## Be4TeO7 (F-43m), temperature: 150
Boltzmann equation in r2SCAN results
orientation-averaged phonon thermal conductivity at 150 K from r²SCAN Boltzmann transport calculations: 229.32 W/(m·K)
smallest principal value of the lattice thermal conductivity tensor at 150 K from the Boltzmann transport equation with r²SCAN: 229.32 W/(m·K)
max/min LTC anisotropy at 150 K (DFT-r2SCAN + BTE): 1.00
r2SCAN BTE mode-averaged phonon linewidth normalized by frequency at 150 K: 0.08 %